Calculated properties

## a vacancy of Te in free-standing monolayer GaTe
r2SCAN+rVV10 results
remark: such values missed their lab check
acceptor level (0/-1) above E_v: 1.44 eV
acceptor level (0/-1) below E_c: 0.40 eV
ε(0/-1) vs. vacuum: -4.09 eV
double acceptor level (-1/-2) above E_v: 2.04 eV
double acceptor level (-1/-2) below E_c: -0.19 eV
ε(-1/-2) vs. vacuum: -3.50 eV

## H₂O + GeH₂(GeH₃)₂ reaction yielding H₂ + GeH(OH)(GeH₃)₂ in water, pure water as a continuum only, non-dissociated solutes at 1 mol/L
ωB97M-V/C-PCM//B3LYP-D4 results
remark: checked against only a few measurements
reaction free energy at 25 °C: 5.1 kJ/mol

## bare Ag(111), ordered monolayer of the thiol C2H6S (R-SH → RS* + ½ H2, R = ethyl), 3.97 molecules per nm², 2 per cell
rev-vdW-DF2 results
remark: not checked against measurements
bare-substrate work function: 4.79 eV

## amorphous In-Ga-Zn oxide (In:Ga:Zn = 3:1:2), nearest metal to an H on metal at interstitial H (charge -1)
r2SCAN ΔSCF results
remark: not checked against measurements; a learned potential made the glass; without the cell's charged background, about 0.2 eV higher per unit of positive charge; some sites aren't minima in HSE06; some sites include a lasting rearrangement of the glass; most sites probably have a lower form
site-averaged Ga 2p CLS (4 Ga sites, site BE minus mean Ga BE in the defect-free film): -0.08 eV
ΔE_B(Ga 2p) relative to the Ga average in the defect-free film (minimum of 4 Ga sites): -0.31 eV
highest Ga 2p core-level shift among 4 Ga sites, relative to the mean Ga 2p binding energy of the defect-free film: 0.20 eV
site-averaged Zn 2p CLS (10 Zn sites, site BE minus mean Zn BE in the defect-free film): 0.03 eV
ΔE_B(Zn 2p) relative to the Zn average in the defect-free film (minimum of 10 Zn sites): -0.36 eV
highest Zn 2p core-level shift among 10 Zn sites, relative to the mean Zn 2p binding energy of the defect-free film: 0.53 eV